With LDA (VWN), we obtain for trigonal tin mercury lead sulfide Sn₃Hg₂PbS₆ [P-31m] (remark: doubtful: it includes the strain energy of another functional's geometry) an energy of mixing from SnHgS2 and SnPbS2 in the P-3m1 structure of 14.63 meV/atom.